Simulation summary

Mn2Ag2AlS6 (#12)
functional: MACE-MPA-0 (machine-learned potential)
bulk modulus K: 45 GPa

Ca6SiGeO2 (#225)
functional: r2SCAN
bulk modulus K: 65 GPa

Sc3In2Al3N8 (#160)
functional: PBEsol
bulk modulus K: 217 GPa

V4SbSe8 (#216)
functional: PBEsol
bulk modulus K: 61 GPa